formula	space group	case	theory	work function [eV]
NbNiAs	Pnma	(100) surface, 12.5 Å film	r²SCAN	4.9